First-principles data

compound & space group & case & theory & remark & result \\
\hline
Cu2SnSe2S & Cmc21 & - & DFT-HSE06 & - & magnetic moment 0.00 μB/atom \\
magnesium zirconate & P2₁/c & neutral oxygen vacancy defect & DFT-r2SCAN & - & vacancy-induced change in total magnetic moment 0.00 μ_B \\
Ta3Zn3C & Fd-3m & (111) surface & DFT-r2SCAN & on the Zn side of (111), with the saddle 0.59 eV below the gas & H₂O dissociation barrier starting from the gas-phase molecule at the r2SCAN level 0.00 eV \\
Er2Zr3Sn4 & P21/c & (30-2) surface & DFT-r2SCAN & - & surface formation energy 1.39 J m⁻² \\
chalcopyrite silver aluminium sulfide(110) surface & - & - & r²SCAN+rVV10 & - & surface formation energy 0.70 J m⁻² \\
211 MAX phase Ta₂AlC(10-10) surface & - & slab: large & RPBE & - & energy of hydrogen adsorption with the revised Perdew–Burke–Ernzerhof (RPBE) functional -0.306 eV \\
Ta₅Te₂ & I4/mmm & - & rev-vdW-DF2 & - & calculated band gap 0.00 eV \\
In₂SeS₂ & Cc & - & DD-r²SCANH with spin-orbit coupling & - & minimum direct energy gap less the fundamental gap with the dielectric-dependent hybrid DD-r²SCANH 0.00 eV \\
Ti₄P₃ & I-43d & - & DFT-r2SCAN & - & calculated band gap 0.00 eV \\
MoPd₁₆Si₁₅ & Cm & - & DFT-r2SCAN & - & ΔEf -0.42 eV atom⁻¹ \\
Ta₂Cr₂C₃ & C2/m & - & DFT-PBEsol & - & magnetic moment 0.00 μB/atom \\
FeCuAl(102) surface & P4/nmm & - & DFT-r2SCAN & - & surface formation energy 1.88 J m⁻² \\
ScNiC₂ & P4/nmm & - & DFT-r2SCAN & - & mean atomic volume 10.2 Å³ per atom \\
PrHfSbO6 & P312 & - & DFT-HSE06 & 4f levels left out & calculated band gap 5.18 eV \\
TiV₂Mo & Immm & - & r²SCAN+rVV10 & - & magnetic moment 0.00 μB/atom \\
TaNb₂W₂(010) surface & Cmcm & - & DFT-r2SCAN & on the Nb side of (010), next to Nb & E_ads(dissociated H₂, adjacent fragments, r2SCAN) -1.95 eV \\